DFT results

m-HfO2(001), bare and reconstructed, then with O replaced by 2 Cl at 2.8 per nm², recoil ejection of HfCl from the surface, kick along the outward normal to the group HfCl as a whole, which has 3 Hf-O and 1 Hf-Cl bonds to the surface and whose Hf lies 2.27 Å below the highest atom, 1.06 nm² cell at 0 K / r²SCAN (remark: not checked against measurements) / frozen-atom removal energy (to take neutral HfCl far away with every atom frozen): 18.41 eV